{"compound": "SiF₂CH₃/ZrSi₂(021) (c < a < b setting, Si-terminated)", "method": "r²SCAN+rVV10//rev-vdW-DF2", "remark": "the same calculation in rev-vdW-DF2 missed its lab check", "energy of formation from CH₄(g), SiH₄(g), HF(g) and H₂(g) [eV]": -3.61}
{"compound": "IrF adsorbed on Ir(111) with an N precoverage of 3.9 nm⁻²", "system": "1.03 nm² cell", "method": "RPBE//rev-vdW-DF2", "remark": "the same calculation in rev-vdW-DF2 missed its lab check on clean surfaces", "reaction energy of formation from solid iridium, gaseous HF and gaseous H₂ [eV]": 1.32, "coverage-induced change in adsorption energy from the clean surface (positive if weaker) [eV]": 0.62}
{"compound": "Al/Ru-terminated RuAl(110) with adsorbed cyclo-C(CH₂CH₃)CH₂CH₂CH₂CH₂", "method": "RPBE//rev-vdW-DF2", "remark": "the same calculation in rev-vdW-DF2 missed its lab check; some starts fell apart, so it may be short-lived", "formation energy ΔEf with respect to gaseous CH₄ and H₂ [eV]": 6.93}
{"compound": "adsorbed H atom on the Si-terminated (101̄2) surface of TaSi₂ carrying 5.9 preadsorbed Si per nm²", "system": "1.53 nm² cell", "method": "rev-vdW-DF2", "remark": "this method missed its lab check on clean surfaces; the search may have missed a lower arrangement of the layer", "formation energy w.r.t. H₂ gas [eV]": -0.32, "coverage-induced change in adsorption energy from the clean surface (positive if weaker) [eV]": 0.03}